DFT results

According to DFT (r2SCAN), Ru6SiP2 (space group P-62m) has a largest atomic moment of 0.42 μB, a magnetisation of 0.16 T, a size of the spin polarisation at Fermi level of 3 % and a lead of parallel spins over the best other order of 8.6 meV per magnetic atom.

According to DFT (r2SCAN), a (100)-oriented BaNiC$_2$ surface (space group Amm2, No. 38) (no spin) has a surface energy of 0.94 J/m2.